Computed values

Within PBE, a (010)-oriented TaWMo surface (Cmmm, #65) (thickness t = 20.3 Å) is found to have a WF of 4.58 eV.
Bi substituting for Sn in SnGeSi2O8 (Pm) (1 in 4) was studied in LDA (remark: doubtful: it includes the strain energy of another functional's geometry), where its substitution energy E_sub equals 4.11 eV.